DFT results

r2SCAN+rVV10 gives orthorhombic Cd3 Cs2 S3 Te1 (space group Pna21) a volumetric mass density of 4.88 g/cm^3, a ΔE vs. competing phases of 17 meV per atom and an E_coh per atom of 2.92 eV/atom.

r2SCANh gives rhombohedral As1 Cd7 Gd1 Se8 Te7 Zn8 (space group R3m) a cell volume per atom of 29 Å3/atom.

optB86b-vdW gives triclinic Au7 Cu1 O24 Se8 (space group P-1) a volumetric mass density of 6.57 g/cm^3 and a ΔE vs. competing phases of 42 meV per atom.

r2SCAN+U+rVV10 gives the (20-1) surface of CuSiO3 (space group C2/m) an E_surf of 0.1 J/m².

DFT-r2SCAN predicts that orthorhombic Bi1 Cs2 Cu1 (100) (space group Cmcm) has an E_surf of 0.1 J/m².

DFT-r2SCAN predicts that hexagonal As4 Ti5 (space group P63/mcm) has a formation energy of -0.9 eV/atom.

DFT-r2SCAN predicts that WB6O12 (space group R-3) has a formation energy of -2.4 eV/atom.

r2SCAN+rVV10 predicts that trigonal Ra5 Sb4 Te3 (space group P-3m1) has a cell volume per atom of 43 Å3/atom.

the study of doping limits (r2SCAN, against HSE06's band edges) predicts that Na3AgO (space group Pm-3m) has a Fermi-level limit for hole doping, measured upward from the top of the valence band of 0.97 eV.

DFT-r2SCAN gives cubic La1 Na3 O6 (space group P213) a magnetic moment per atom of 0.0 μB/atom.

r2SCAN+U+rVV10 gives CaNi4O8 (space group R-3m) a site magnetic moment (max.) of 1.68 μ_B, a μ_0M_s of 0.00 T and an energy by which FM order is favored over the best competing order of -3 meV per magnetic atom.

HSE06+MBD-FI (on r2SCAN+D4's structures) gives orthorhombic Bi1 F1 H2 O2 (space group Pmmn) (scheme: MBD-FI, parts: layers) an exfoliation energy at the HSE06+MBD-FI level of 32.0 meV/Å^2.

r2SCANh predicts that RhTa7Nb7ReO40 (space group Cm) has a bandgap calculated with spin–orbit coupling (SOC) of 2.11 eV, a volumetric mass density of 4.76 g/cm^3 and a ΔE vs. competing phases of 95 meV per atom.

DFT-HSE06 gives trigonal Ag1 F6 Ge1 K1 (space group P321) a cell volume per atom of 17 Å3/atom.

DFT-r2SCAN predicts that tetragonal Ir2 Sc1 Zr1 (100) (space group P4/mmm) has an E_surf of 1.8 J/m².

r2SCAN+rVV10 predicts that TlIn5GaO9F3 (space group P1) has a cell volume per atom of 12 Å3/atom.

DFT-PBEsol predicts that monoclinic Mo3 N2 Na1 O2 (space group P21/m) has a formation energy of -1.2 eV/atom.

DFT-HSE06 predicts that CaPdTe (space group F-43m) has a calculated energy gap of 0.9 eV.

r2SCAN+rVV10 gives RbNaTeO3 (space group P21/c) a formation energy of -1.6 eV/atom.

DFT-r2SCAN gives Y4PdGa12 (space group Im-3m) a modulus of rigidity (G) of 59 GPa and an elastic modulus (E) of 144 GPa.

DFT-r2SCAN gives tetragonal Rh2 Sb1 Sc1 (112) (space group I4/mmm) an E_surf of 1.1 J/m².

G₀W₀@r2SCAN predicts that rhombohedral As2 Cd1 K4 (space group R-3m) (start: r²SCAN) has a smallest direct quasiparticle gap from G0W0 on top of r2SCAN of 1.84 eV and a r2SCAN-based G0W0 direct–fundamental gap difference of 0.09 eV.

r2SCAN+rVV10 predicts that orthorhombic C12 Ge1 Si11 (space group Pmc21) has a magnetic moment per atom of 0.0 μB/atom.

DFT-r2SCAN gives rhombohedral Re3 W1 Zr2 (11-23) (space group R-3) an E_surf of 3.0 J/m².